Calculated properties

At the strained cells' levels (r2SCAN, without spin-orbit coupling) level, K2In2SnO6 [C2/m] shows a valence-band deformation potential of 1.5 eV.